Simulation summary

[r2SCAN+rVV10] YAsO3 (P4_12_12, tetragonal): density = 5.00 g/cm³, energy above competing phases = 24 meV/atom, cohesive energy = 5.89 eV/atom
[r2SCAN+rVV10] tetragonal WO3 (P4/nmm, tetragonal): bulk modulus = 176 GPa [expt.: WO3 (P21/c): bulk modulus = 27 GPa]
[r²SCAN] MgAu2O4(101) surface (P2_1/c, monoclinic): surface energy = 1.05 J/m2
[r2SCAN+rVV10] RbNbO3 (R3m), no spin: formation energy = -2.77 eV/atom
[a thermal average over PBEsol's bands (fitted to HSE06's, with spin-orbit coupling)] BaSe2 (C2/c, monoclinic): holes' conductivity mass on HSE06's bands = 1.472 mₑ
[r2SCAN, without spin-orbit coupling, over all directions] PbF2 (Fm-3m, cubic): electron effective mass = 0.75 m_e
[r²SCAN] LaY2Pt3Sb3 (P3m1, trigonal): volume = 24.8 Å³/atom
[r²SCAN] La2Rh3PdGe4 (P-4m2, tetragonal): logarithmic mean energy of the phonons that couple in r2SCAN = 13.0 meV, London penetration depth without defects in r2SCAN = 87 nm, coherence length without defects = 30 nm, spread of the superconducting gap over the Fermi surface in r2SCAN = 64 %, product of λ and the phonons' mean square energy in r2SCAN = 214 meV²
[r²SCAN] Sc2In2Te3Se (R3m): bulk modulus = 36 GPa
[r²SCAN] V6CoAl (Pm-3, cubic): bulk modulus = 199 GPa
[phonons alone in r2SCAN, at 300 K] Zr2N (P4_2/mnm, tetragonal), spin-orbit: if heavy: phonon-limited resistivity at 300 K in r2SCAN, with any correction for spin-orbit coupling = 27.26 μΩ cm, mean free path of electrons at 300 K in r2SCAN, with any correction for spin-orbit coupling = 5.8 nm
[r2SCAN+U] Cu2NiO3 (Pmmn, orthorhombic): volume = 9.8 Å³/atom
[r2SCAN+U] Ta9VO25 (I-4): formation energy = -3.13 eV/atom
[r2SCAN, intrinsic part, bands filled at 300 K] InSbTe4 (C2/m): spin Hall conductivity in r2SCAN with the spin along its own flow = 156 ħ/e S/cm, spin Hall conductivity in r2SCAN = 176 ħ/e S/cm
[r²SCAN] ScIr(BO3)2(10-14) surface (R-3, rhombohedral): surface energy = 1.27 J/m2
[HSE06] ScTa3S6 (P63/mcm): volume = 18.6 Å³/atom
[G0W0 with spin-orbit coupling] LaSeS (P2_1/c, monoclinic): calculated band gap = 0.50 eV
[r²SCAN] Pd3PtAl4(103) surface (I4/mmm, tetragonal): work function = 4.35 eV
[r2SCAN, from the optical spectrum] Ca2Lu3Zn2N5 (I4/mmm, tetragonal): plasma energy of the free electrons = 3.21 eV
[r²SCAN] ScZr2B2N2 (R-3m, rhombohedral): volume = 11.1 Å³/atom
[r²SCAN] BeH2 (Cmce): density = 0.63 g/cm³, cohesive energy = 2.89 eV/atom [expt.: BeH2 (amorphous): density = 0.65 g/cm³ (298 K)]
[r²SCAN] Ag2NbSbO6 (R-3, rhombohedral): magnetic moment = 0.00 μB/atom
[r²SCAN] Ti6Sb2O (P-3m1, trigonal): density = 6.35 g/cm³, cohesive energy = 4.98 eV/atom, states at Fermi level = 0.837 per eV per atom
[r²SCAN] ScHfCu (I4mm, tetragonal): volume = 19.0 Å³/atom